Task: estimate the BEEF-vdW result for MoIrCo2 [Ama2] (remark: doubtful).
Answer: E_form -0.12 eV/atom

Q: What does MACE-MPA-0 (machine-learned potential) give for Y10BC [P21/m] (2 + 2 superlattice)?
A: The E_form is -0.06 eV/atom.

Q: What does PET-MAD-S 1.6 (machine-learned potential) give for MgSiAsP [P-4] (superlattice with a 2 + 2 repeat)?
A: The E_form is -0.46 eV/atom.

Task: estimate the optPBE-vdW result for ordered Ba0.5Sr0.5AuP [Pmm2] (superlattice with a 2 + 2 repeat) (remark: doubtful: it includes the strain energy of another functional's geometry).
Answer: E_form -0.88 eV/atom

Q: What does DFT-HSE06 give for MgSc2O [R-3m]?
A: The E_form is -1.51 eV/atom.

Task: estimate the optB88-vdW result for ZrCoGe [Pnma] (remark: doubtful: it includes the strain energy of another functional's geometry).
Answer: E_form -0.71 eV/atom

Q: What does DFT (LDA) give for UCo4Sn [F-43m] (remark: doubtful: it includes the strain energy of another functional's geometry)?
A: The E_form is -0.14 eV/atom.

Task: estimate the DFT-r2SCAN result for AgScS2 [I-42d].
Answer: E_form -1.30 eV/atom

Q: What does MACE-MPA-0 (machine-learned potential) give for Gd4BiSbO4 [Pmmn] (superlattice with a 2 + 2 repeat)?
A: The E_form is -2.76 eV/atom.

Q: What does DFT-r2SCAN give for CrB-type VB?
A: The E_form is -0.91 eV/atom.
Measurements on it find a formation enthalpy of -33.1 kcal/mol (298 K).

Task: estimate the optPBE-vdW result for ordered BiSeI0.5Cl0.5 [P3m1] (superlattice with a 2 + 2 repeat).
Answer: E_form -0.68 eV/atom

Q: What does PET-OMAD-S (machine-learned potential) give for LaYScGaC [Pmmm] (superlattice with a 1 + 1 repeat)?
A: The E_form is -0.40 eV/atom.